Computed values

compound  space group  case  theory  remark  result
α-Al2O3  R-3c  La on Al's site next to interstitial Cu, charge +3, spin 1, about C1 symmetry, nucleus: Cu with 6 O at 1.87 to 1.93 Å and 1 Al at 2.27 Å, part of the defect and with the most spin  hybrid DFT (HSE06)  transition-metal guests' couplings missed their lab check; much of the isotropic part may be the PAW potential's error; the orbital term is left out, and may be large  smallest-magnitude principal value of the ⁶³Cu hyperfine tensor -280 MHz; principal copper-63 hyperfine component of intermediate magnitude -285 MHz; principal value of A(⁶³Cu) with the largest magnitude -312 MHz; core-polarization contribution to the isotropic hyperfine coupling constant of ⁶³Cu -146 MHz
O-deficient site (V_O) with 2 F added, close to the a-HfO₂/a-SiO₂ interface  -  in the amorphous HfO₂, 0.3 Å away from interface 1  hybrid DFT (HSE06)  one site in one model; a lower structure may be missing; not checked against measurements  binding energy (positive if bound) relative to 2 separate atoms of interstitial F 4.8 Å into the amorphous SiO₂, Fermi level at the VBM of amorphous HfO₂ 5.55 eV
amorphous Al2O3 between TiN(001) electrodes  -  O atom (bonded to 3 Al at 1.77 to 1.88 Å; 2.4 Å from the defect's centre; 3.7 Å into the amorphous Al2O3 from the electrode's outer plane) at an O vacancy (2.2 Å into the amorphous Al2O3 from the electrode's outer plane) in a stack  r2SCAN ΔSCF  atoms' shifts narrowly missed their lab check; one small model of the interface; the stack has a lower, rebuilt form; the shift's zero is unsure by a few tenths of an eV  ΔBE(O 1s) vs. the defect-free a-Al₂O₃ average at 3–5.5 Å from the metal -0.05 eV
the reaction SiH2I2* → SiH2I* + I* on Si-terminated MnP-type RhSi(011) (axes b < a < c) precovered with 4.4 CH2CHCH2 per nm²  -  1.58 nm² cell  RPBE//rev-vdW-DF2  the layer rearranges into a higher form than its reference, and a lower one may exist; a lower path may have been missed; the saddle is mainly another motion than the bond's breaking  activation energy of the reverse reaction from the separately adsorbed products 2.24 eV; apparent activation barrier, referenced to the gas-phase reactant 3.78 eV
gas-phase conversion of MoI₄ to Mo(NH₂NH)I₃ via protonolysis by N₂H₄ with release of HI  -  -  ωB97M-V//ωB97X-D3(BJ)  this method missed its lab check on activation energies; the saddle lies below the separated products  transition-state enthalpy relative to the separated reactants at 298 K for the triplet pathway -12.7 kJ/mol
C  Fd3̄m  point defect Cᵢ, spin state with total moment 0 μB for defect charge 0 and 1 μB for defect charge -1  DFT (r2SCAN)  the spin is unsure; may be a broken-symmetry spin state; such values missed their lab check  emission linewidth at 0 K for electron capture by the 0 charge state 0.17 eV; emission bandwidth at 0 K for hole capture by a center of charge -1 0.18 eV
gaseous Mo(allyl)(CO)2  -  name: (allyl)dicarbonylmolybdenum  G0W0@ωB97X-D3(BJ)//ωB97X-D3(BJ)  not checked against measurements; a ground state's spin is unsure  IE of occupied level 1, numbered from the top with degenerate levels merged 7.3 eV; IE of occupied level 2, numbered from the top with degenerate levels merged 7.6 eV; IE of occupied level 3, numbered from the top with degenerate levels merged 7.9 eV; IE of occupied level 4, numbered from the top with degenerate levels merged 9.2 eV; IE of occupied level 5, numbered from the top with degenerate levels merged 9.5 eV; IE of occupied level 6, numbered from the top with degenerate levels merged 11.2 eV
amorphous In-Ga-Zn oxide (In:Ga:Zn = 1:3:2)  -  Zn atom (bonded to 3 O; to 4 O without the defect; 1.89 Å from the defect) at an O vacancy (charge 0; the missing O was bonded to 2 Ga and 1 Zn; nearest metals Ga at 1.5 Å, Ga at 1.6 Å, Zn at 1.9 Å, Ga at 3.5 Å and Zn at 3.5 Å)  DFT (r2SCAN)  not checked against measurements; a learned potential made the glass; with the core hole its sign may differ  Zn 1s binding energy shift in the initial-state approximation, relative to the Zn mean in the pristine film 1.07 eV; Zn 1s binding energy shift in the initial-state approximation, relative to the same atom without the defect 0.82 eV
wurtzite AlN  P6₃mc  V_N-Ge_Al pair, spin-1/2 center with charge +1, near-Cs symmetry  PBEsol on HSE06 geometries  -  combined contribution of all aluminum atoms to the net spin magnetisation 0.44 electrons; combined contribution of all germanium atoms to the net spin magnetisation 0.21 electrons; combined contribution of all nitrogen atoms to the net spin magnetisation 0.34 electrons
a-Ga₂O₃  -  O atom (of those within 4 Å) whose 1s level changes most at an O vacancy holding one H (charge +1)  r2SCAN ΔSCF  not checked against measurements; a learned potential made the glass; without the cell's charged background, about 0.2 eV higher per unit of positive charge; some sites include a lasting rearrangement of the glass  site-averaged O 1s CLS (24 sites, site BE minus mean O BE in the defect-free film) 0.39 eV; XPS binding-energy shift of O 1s from the oxygen average in the defect-free film (lowest value among 24 sites) -1.04 eV; shift in O 1s core-electron binding energy (ΔCEBE) from the O average of the film without defects, maximum of 24 sites 1.18 eV
the reaction SiF4* → SiF3* + F* on Ru/Si-terminated CsCl-type RuSi(110) precovered with 12.3 F per nm²  -  0.97 nm² cell  harmonic transition-state theory on rev-vdW-DF2  this method missed its lab check on clean surfaces' barriers; the layer has a lower arrangement that the search missed; the surface itself rearranges; counts from the reactant's rearranged layer; may include a further rebuilding of the surface  log₁₀ of the reaction probability per gas-surface collision at 300 °C, without blocking by the layer -19.1
amorphous mixed oxide of indium, gallium and zinc in the atomic proportions 2:1:2  -  In atom (with a share of the trapped electrons; neighbours O at 2.17, 2.21, 2.28, 2.29 and 2.33 Å; nearest metal In at 2.84 Å; 3.04 Å from the defect) at interstitial H (charge -1; as a hydroxyl; nearest metals Zn at 2.5 Å, In at 2.7 Å, In at 2.8 Å, In at 3.0 Å and Zn at 3.1 Å)  r2SCAN ΔSCF  not checked against measurements; a learned potential made the glass; metals trap two of the electrons, and in HSE06 such forms are almost never as stable as charge +1; includes a lasting rearrangement of the glass; without the cell's charged background, about 0.2 eV higher per unit of positive charge  In 3d core-level binding energy shift relative to the In average in the defect-free film 0.05 eV
monoclinic ZrO2  P21/c  Au on Zr's site, net spin 0 μB at charge +1 and 1 μB at charge 0  DD-r2SCAN  one charge is never the lowest (negative U)  (0/+1) CTL above the VBM 1.82 eV; (0/+1) CTL below the CBM 4.19 eV
W_3 on clean Si(100)-p(2×2) with buckled dimers  -  -  r2SCAN+rVV10  this method missed its lab check; reactions weren't searched for, so a lower one may exist  ΔE (surface-bond-breaking vs lowest-energy intact configuration) -0.54 eV
gas-phase ion-pair formation e⁻ + YH(NMe2)2 → YH(NMe2)⁻ + NMe2⁺ (rearranged) + e⁻  -  -  ωB97M-V//ωB97X-D3(BJ)  not checked against measurements  thermochemical onset at 0 K 8.73 eV
the reaction RhCp(CO)2* → Rh(CO)2* + (Cp)* on Rh(211) precovered with 7.3 CO per nm²  -  1.78 nm² cell  r2SCAN+rVV10//rev-vdW-DF2  the same calculation in rev-vdW-DF2 missed its lab check on clean surfaces' barriers; the barrier may be too high, as the path starts above the reactants' lowest state; the slab's lower magnetic state isn't used  reaction barrier measured from the adsorbed reactant 0.76 eV; apparent activation barrier, referenced to the gas-phase reactant -3.35 eV